Formula; Case; Theory; Si-Cl distance (bond that the reaction forms) [Å]; Si-Cl Mayer bond order (bond that the reaction forms)
the product complex of the gas-phase ligand exchange ReCl5 + SiH2I2 → ReCl4I + SiH2ClI; triplet; ωB97X-D3(BJ); 2.04; 1.16